{"compound": "Sr2TiSnO6", "space_group": "I4/m", "system": "+2.4% biaxial strain in the (001) plane", "method": "HSE", "computed band gap [eV]": 4.28}
{"compound": "ordered Ba₀.₅Sr₀.₅O", "space_group": "R3̄m, no. 166", "system": "ε_biax = -3% in the (0001) plane", "method": "PBEsol+D3(BJ)", "electron band mass [m₀]": 0.49}
{"compound": "HfSi₂GeO₈", "space_group": "P1̄, no. 2", "system": "under 12 GPa", "method": "GGA-PBEsol", "average volume per atom [A^3/atom]": 8.9}
{"compound": "ordered In₀.₅Al₀.₅N", "space_group": "P3m1, no. 156", "system": "+1.5% strain along the [0001] axis, no transverse cell relaxation", "observed": "In0.5Al0.5N (alloy, wurtzite, P63mc): optical gap 2.56 eV (film, sputtered on sapphire, degenerate n-type 10^20-10^21 cm-3, Burstein-Moss shifted)", "method": "DFT-LDA", "computed band gap [eV]": 0.88}
{"compound": "Ba2MgCl4I2", "space_group": "I4/mmm", "system": "at 2 GPa", "method": "GGA-PBEsol", "change in cell volume [%]": -7.346}
{"compound": "Ti₂PtNiSi₂", "space_group": "P2₁/m, no. 11", "method": "MACE-MPA-0 (machine-learned potential)", "average volume per atom [A^3/atom]": 14.2}
{"compound": "InAl3O6", "space_group": "Cm", "system": "+1.6% biaxial strain in the (010) plane", "method": "GGA-PBEsol", "average volume per atom [A^3/atom]": 10.9}
{"compound": "GdPtSn₂", "space_group": "P4/mmm, no. 123", "method": "rSCAN", "N(E) within ~0.2 eV of E_F [states/eV per atom]": 0.510, "spin polarisation near the Fermi level [%]": -9.26, "largest local spin magnetic moment μ_spin [μ_B]": 6.814}
{"compound": "Sn₂ZrSiGe₄", "space_group": "Pm, no. 6", "method": "r²SCAN", "remark": "doubtful: the gap is so narrow that the bands may be crossed or inverted", "computed band gap [eV]": 0.05}
{"compound": "ordered Ti₀.₅Zr₀.₅S₂", "space_group": "P3m1, no. 156", "system": "ε_[112̄0] = +0.75%, uniaxial", "method": "PBE+D3(BJ)", "average volume per atom [A^3/atom]": 20.5}
{"compound": "Fe₂CoCu", "space_group": "Pmmm, no. 47", "method": "BLYP", "magnetization M [Bohr magnetons per atom]": 1.59}
{"compound": "Cd4Se3S", "space_group": "Pm-3m", "system": "-1% biaxial strain in the (001) plane", "method": "DFT-LDA", "remark": "doubtful", "N(E) within ~0.2 eV of E_F [states/eV per atom]": 0.188}